Calculated properties

Q: What does a collision-limit estimate on PBE0-D3(BJ) give for the gas-phase reaction GaH2Br → GaHBr + H (remark: not checked against measurements)?
A: The log10 of an upper bound on the high-pressure rate constant in s⁻¹ (200 °C) is -17.4, the log10 of an upper bound on the high-pressure rate constant in s⁻¹ (300 °C) is -11.4 and the log10 of an upper bound on the high-pressure rate constant in s⁻¹ (400 °C) is -7.2.

Q: What does a collision-limit estimate on r2SCAN-D4//PBE0-D3(BJ) give for the gas-phase reaction PCl2(OMe) → PCl2 + OMe (remark: not checked against measurements)?
A: The log10 of an upper bound on the high-pressure rate constant in s⁻¹ (200 °C) is -18.1, the log10 of an upper bound on the high-pressure rate constant in s⁻¹ (300 °C) is -11.6 and the log10 of an upper bound on the high-pressure rate constant in s⁻¹ (400 °C) is -7.1.

Task: estimate the a collision-limit estimate on ωB97M(2)//PBE0-D3(BJ) result for the gas-phase reaction CuCl(SMe2) → CuCl + Me2S (remark: not checked against measurements).
Answer: log10 of an upper bound on the high-pressure rate constant in s⁻¹ (200 °C) -3.7, log10 of an upper bound on the high-pressure rate constant in s⁻¹ (300 °C) -0.1 and log10 of an upper bound on the high-pressure rate constant in s⁻¹ (400 °C) 2.5

Q: What does a collision-limit estimate on CCSD(T)//PBE0-D3(BJ) give for the gas-phase reaction GaBr3(PH3) → GaBr3 + PH3 (remark: not checked against measurements)?
A: The log10 of an upper bound on the high-pressure rate constant in s⁻¹ (200 °C) is 10.5, the log10 of an upper bound on the high-pressure rate constant in s⁻¹ (300 °C) is 11.7 and the log10 of an upper bound on the high-pressure rate constant in s⁻¹ (400 °C) is 12.5.

Q: What does a collision-limit estimate on CCSD(T)//PBE0-D3(BJ) give for the gas-phase reaction TiCl(NMe2)3 → Ti(NMe2)3 + Cl (remark: not checked against measurements)?
A: The log10 of an upper bound on the high-pressure rate constant in s⁻¹ (200 °C) is -36.7, the log10 of an upper bound on the high-pressure rate constant in s⁻¹ (300 °C) is -27.3 and the log10 of an upper bound on the high-pressure rate constant in s⁻¹ (400 °C) is -20.7.

Task: estimate the a collision-limit estimate on PBE0-D3(BJ) result for the gas-phase reaction SnMe3(O2CH) → SnMe3 + O2CH (remark: not checked against measurements).
Answer: log10 of an upper bound on the high-pressure rate constant in s⁻¹ (200 °C) -24.2, log10 of an upper bound on the high-pressure rate constant in s⁻¹ (300 °C) -16.6 and log10 of an upper bound on the high-pressure rate constant in s⁻¹ (400 °C) -11.3

Task: estimate the a collision-limit estimate on ωB97M(2)//PBE0-D3(BJ) result for the gas-phase reaction Fe(CO)4(NCMe) → Fe(CO)4 + MeCN (NCMe: acetonitrile) (remark: not checked against measurements; far from the other functionals; a ground state's spin is unsure).
Answer: log10 of an upper bound on the high-pressure rate constant in s⁻¹ (200 °C) -0.7, log10 of an upper bound on the high-pressure rate constant in s⁻¹ (300 °C) 2.8 and log10 of an upper bound on the high-pressure rate constant in s⁻¹ (400 °C) 5.2

Q: What does a collision-limit estimate on CCSD(T)//PBE0-D3(BJ) give for the gas-phase reaction MgI2 → MgI + I (remark: not checked against measurements)?
A: The log10 of an upper bound on the high-pressure rate constant in s⁻¹ (200 °C) is -19.3, the log10 of an upper bound on the high-pressure rate constant in s⁻¹ (300 °C) is -13.1 and the log10 of an upper bound on the high-pressure rate constant in s⁻¹ (400 °C) is -8.7.

Q: What does a collision-limit estimate on ωB97M-V//PBE0-D3(BJ) give for the gas-phase reaction AlH2(OiPr) → AlH(OiPr) + H (remark: not checked against measurements)?
A: The log10 of an upper bound on the high-pressure rate constant in s⁻¹ (200 °C) is -23.0, the log10 of an upper bound on the high-pressure rate constant in s⁻¹ (300 °C) is -16.1 and the log10 of an upper bound on the high-pressure rate constant in s⁻¹ (400 °C) is -11.2.

Task: estimate the a collision-limit estimate on r2SCAN-D4//PBE0-D3(BJ) result for the gas-phase reaction [BH2I]2 → 2 BH2I (remark: not checked against measurements).
Answer: log10 of an upper bound on the high-pressure rate constant in s⁻¹ (200 °C) 5.4, log10 of an upper bound on the high-pressure rate constant in s⁻¹ (300 °C) 7.6 and log10 of an upper bound on the high-pressure rate constant in s⁻¹ (400 °C) 9.2

Task: estimate the a collision-limit estimate on r2SCAN-D4//PBE0-D3(BJ) result for the gas-phase reaction Y(iPr)Cl2 → YCl2 + iPr (remark: not checked against measurements).
Answer: log10 of an upper bound on the high-pressure rate constant in s⁻¹ (200 °C) -6.8, log10 of an upper bound on the high-pressure rate constant in s⁻¹ (300 °C) -2.2 and log10 of an upper bound on the high-pressure rate constant in s⁻¹ (400 °C) 1.0

Q: What does a collision-limit estimate on r2SCAN-D4//PBE0-D3(BJ) give for the gas-phase reaction [Ga(NEtMe)]2 → 2 Ga(NEtMe) (remark: not checked against measurements)?
A: The log10 of an upper bound on the high-pressure rate constant in s⁻¹ (200 °C) is 9.8, the log10 of an upper bound on the high-pressure rate constant in s⁻¹ (300 °C) is 11.5 and the log10 of an upper bound on the high-pressure rate constant in s⁻¹ (400 °C) is 12.7.

Task: estimate the a collision-limit estimate on PBE0-D3(BJ) result for the gas-phase reaction LaCp3(CO) → LaCp3 + CO (remark: not checked against measurements).
Answer: log10 of an upper bound on the high-pressure rate constant in s⁻¹ (200 °C) 12.5

Q: What does a collision-limit estimate on PBE0-D3(BJ) give for the gas-phase reaction Hf(NMe2)3(NEtMe) → Hf(NMe2)3 + NEtMe (remark: not checked against measurements)?
A: The log10 of an upper bound on the high-pressure rate constant in s⁻¹ (200 °C) is -21.4, the log10 of an upper bound on the high-pressure rate constant in s⁻¹ (300 °C) is -14.2 and the log10 of an upper bound on the high-pressure rate constant in s⁻¹ (400 °C) is -9.1.

Q: What does a collision-limit estimate on ωB97M(2)//PBE0-D3(BJ) give for the gas-phase reaction [Mg(OiPr)2]2 → 2 Mg(OiPr)2 (remark: not checked against measurements)?
A: The log10 of an upper bound on the high-pressure rate constant in s⁻¹ (200 °C) is -11.3, the log10 of an upper bound on the high-pressure rate constant in s⁻¹ (300 °C) is -5.6 and the log10 of an upper bound on the high-pressure rate constant in s⁻¹ (400 °C) is -1.7.

Q: What does a collision-limit estimate on CCSD(T)//PBE0-D3(BJ) give for the gas-phase reaction ZnCpMe → ZnCp + Me (remark: not checked against measurements)?
A: The log10 of an upper bound on the high-pressure rate constant in s⁻¹ (200 °C) is -15.9, the log10 of an upper bound on the high-pressure rate constant in s⁻¹ (300 °C) is -9.9 and the log10 of an upper bound on the high-pressure rate constant in s⁻¹ (400 °C) is -5.7.

Task: estimate the a collision-limit estimate on ωB97M(2)//PBE0-D3(BJ) result for the gas-phase reaction HfCl3(OMe) → HfCl3 + OMe (remark: not checked against measurements).
Answer: log10 of an upper bound on the high-pressure rate constant in s⁻¹ (200 °C) -38.3, log10 of an upper bound on the high-pressure rate constant in s⁻¹ (300 °C) -28.4 and log10 of an upper bound on the high-pressure rate constant in s⁻¹ (400 °C) -21.4

Task: estimate the a collision-limit estimate on r2SCAN-D4//PBE0-D3(BJ) result for the gas-phase reaction Zr(nPr)(NMe2)3 → Zr(NMe2)3 + nPr (remark: not checked against measurements).
Answer: log10 of an upper bound on the high-pressure rate constant in s⁻¹ (200 °C) -9.1, log10 of an upper bound on the high-pressure rate constant in s⁻¹ (300 °C) -4.0 and log10 of an upper bound on the high-pressure rate constant in s⁻¹ (400 °C) -0.5

Task: estimate the a collision-limit estimate on ωB97M-V//PBE0-D3(BJ) result for the gas-phase reaction MoO(OiPr)4 → MoO(OiPr)3 + OiPr (remark: not checked against measurements).
Answer: log10 of an upper bound on the high-pressure rate constant in s⁻¹ (200 °C) -7.6, log10 of an upper bound on the high-pressure rate constant in s⁻¹ (300 °C) -2.5 and log10 of an upper bound on the high-pressure rate constant in s⁻¹ (400 °C) 1.0

Q: What does a collision-limit estimate on CCSD(T)//PBE0-D3(BJ) give for the gas-phase reaction BEt → B + Et (remark: not checked against measurements)?
A: The log10 of an upper bound on the high-pressure rate constant in s⁻¹ (200 °C) is -22.2, the log10 of an upper bound on the high-pressure rate constant in s⁻¹ (300 °C) is -15.3 and the log10 of an upper bound on the high-pressure rate constant in s⁻¹ (400 °C) is -10.5.

Q: What does a collision-limit estimate on r2SCAN-D4//PBE0-D3(BJ) give for the gas-phase reaction Ti(NMe2)(OiPr)3 → Ti(OiPr)3 + NMe2 (remark: not checked against measurements)?
A: The log10 of an upper bound on the high-pressure rate constant in s⁻¹ (200 °C) is -11.8, the log10 of an upper bound on the high-pressure rate constant in s⁻¹ (300 °C) is -6.1 and the log10 of an upper bound on the high-pressure rate constant in s⁻¹ (400 °C) is -2.0.

Q: What does a collision-limit estimate on ωB97M(2)//PBE0-D3(BJ) give for the gas-phase reaction Bi(iPr)Cl2 → BiCl2 + iPr (remark: not checked against measurements)?
A: The log10 of an upper bound on the high-pressure rate constant in s⁻¹ (200 °C) is -2.5, the log10 of an upper bound on the high-pressure rate constant in s⁻¹ (300 °C) is 1.4 and the log10 of an upper bound on the high-pressure rate constant in s⁻¹ (400 °C) is 4.0.

Q: What does a collision-limit estimate on CCSD(T)//PBE0-D3(BJ) give for the gas-phase reaction [Al(vinyl)Cl2]2 → 2 Al(vinyl)Cl2 (remark: not checked against measurements)?
A: The log10 of an upper bound on the high-pressure rate constant in s⁻¹ (200 °C) is 6.4, the log10 of an upper bound on the high-pressure rate constant in s⁻¹ (300 °C) is 8.7 and the log10 of an upper bound on the high-pressure rate constant in s⁻¹ (400 °C) is 10.3.

Task: estimate the a collision-limit estimate on PBE0-D3(BJ) result for the gas-phase reaction VO(OiPr)3 → VO(OiPr)2 + OiPr (remark: not checked against measurements).
Answer: log10 of an upper bound on the high-pressure rate constant in s⁻¹ (200 °C) -16.0, log10 of an upper bound on the high-pressure rate constant in s⁻¹ (300 °C) -9.3 and log10 of an upper bound on the high-pressure rate constant in s⁻¹ (400 °C) -4.6

Task: estimate the a collision-limit estimate on ωB97M(2)//PBE0-D3(BJ) result for the gas-phase reaction V(O)Et3 → V(O)Et2 + Et (remark: not checked against measurements).
Answer: log10 of an upper bound on the high-pressure rate constant in s⁻¹ (200 °C) -5.3, log10 of an upper bound on the high-pressure rate constant in s⁻¹ (300 °C) -1.1 and log10 of an upper bound on the high-pressure rate constant in s⁻¹ (400 °C) 1.8

Q: What does a collision-limit estimate on PBE0-D3(BJ) give for the gas-phase reaction Cr(acac)3 → Cr(acac)2 + acac (acac: acetylacetonato) (remark: not checked against measurements)?
A: The log10 of an upper bound on the high-pressure rate constant in s⁻¹ (200 °C) is -12.2, the log10 of an upper bound on the high-pressure rate constant in s⁻¹ (300 °C) is -6.3 and the log10 of an upper bound on the high-pressure rate constant in s⁻¹ (400 °C) is -2.1.

Q: What does a collision-limit estimate on ωB97M-V//PBE0-D3(BJ) give for the gas-phase reaction GeH2Me2 → GeH2Me + Me (remark: not checked against measurements)?
A: The log10 of an upper bound on the high-pressure rate constant in s⁻¹ (200 °C) is -17.7, the log10 of an upper bound on the high-pressure rate constant in s⁻¹ (300 °C) is -11.4 and the log10 of an upper bound on the high-pressure rate constant in s⁻¹ (400 °C) is -6.9.

Task: estimate the a collision-limit estimate on r2SCAN-D4//PBE0-D3(BJ) result for the gas-phase reaction AsF2 → AsF + F (remark: not checked against measurements).
Answer: log10 of an upper bound on the high-pressure rate constant in s⁻¹ (200 °C) -33.3, log10 of an upper bound on the high-pressure rate constant in s⁻¹ (300 °C) -24.7 and log10 of an upper bound on the high-pressure rate constant in s⁻¹ (400 °C) -18.6

Task: estimate the a collision-limit estimate on ωB97M-V//PBE0-D3(BJ) result for the gas-phase reaction Te(SMe)2 → Te(SMe) + SMe (remark: not checked against measurements).
Answer: log10 of an upper bound on the high-pressure rate constant in s⁻¹ (200 °C) -3.9, log10 of an upper bound on the high-pressure rate constant in s⁻¹ (300 °C) 0.1 and log10 of an upper bound on the high-pressure rate constant in s⁻¹ (400 °C) 2.8

Task: estimate the a collision-limit estimate on r2SCAN-D4//PBE0-D3(BJ) result for the gas-phase reaction Ir(iPr-amd)(chd) → Ir(chd) + iPr-amd (chd: 1,3-cyclohexadiene, iPr-amd: N,N'-diisopropylacetamidinato) (remark: not checked against measurements).
Answer: log10 of an upper bound on the high-pressure rate constant in s⁻¹ (200 °C) -30.6, log10 of an upper bound on the high-pressure rate constant in s⁻¹ (300 °C) -21.5 and log10 of an upper bound on the high-pressure rate constant in s⁻¹ (400 °C) -15.1

Task: estimate the a collision-limit estimate on ωB97M-V//PBE0-D3(BJ) result for the gas-phase reaction Ta(NMe2)5 → Ta(NMe2)4 + NMe2 (remark: not checked against measurements).
Answer: log10 of an upper bound on the high-pressure rate constant in s⁻¹ (200 °C) -9.1, log10 of an upper bound on the high-pressure rate constant in s⁻¹ (300 °C) -4.0 and log10 of an upper bound on the high-pressure rate constant in s⁻¹ (400 °C) -0.3

Task: estimate the a collision-limit estimate on CCSD(T)//PBE0-D3(BJ) result for the gas-phase reaction BMe2(SiH3) → BMe(SiH3) + Me (remark: not checked against measurements).
Answer: log10 of an upper bound on the high-pressure rate constant in s⁻¹ (200 °C) -27.5, log10 of an upper bound on the high-pressure rate constant in s⁻¹ (300 °C) -19.6 and log10 of an upper bound on the high-pressure rate constant in s⁻¹ (400 °C) -14.0